Calculated properties

According to r²SCAN, Ca on Ga's site with added H near the interface of Al2O3 on GaN(0001) (3.3 Å into the GaN from interface 1, the Ga face, (0001), of GaN against Al2O3) (remark: one site in one model; one charge is only metastable; involves a charge at which the stack's own anions bond to each other; the same calculation in HSE06 missed its lab check) has an Et − Ev (+2/+1), GaN of -0.25 eV.